{"compound": "AlCu3", "space_group": "P4/mmm", "method": "PET-OMat-S (machine-learned potential)", "formation energy [eV/atom]": -0.18, "measured": "AlCu3 (phase not stated): formation enthalpy -16.8 kcal/mol (298 K)"}